Simulation summary

Task: estimate the DFT (r2SCAN) result for Mg₂NiAu₄ (I4/mmm, no. 139).
Answer: DOS within ~0.2 eV of EF 0.307 states/eV per atom

Task: estimate the DFT-LDA result for iridium (R3̄m, no. 166).
Answer: DOS within ~0.2 eV of EF 1.033 states/eV per atom, average Fermi velocity 5.535 10⁵ m/s and energy relative to fcc 55.72 meV per atom

Task: estimate the revTPSS result for SbTe₅ (P2/m, no. 10) (+1% (001) biaxial strain).
Answer: DOS within ~0.2 eV of EF 0.471 states/eV per atom

Task: estimate the hybrid DFT (HSE06) result for ZnCuAg₄ (C2/m, no. 12).
Answer: DOS within ~0.2 eV of EF 0.233 states/eV per atom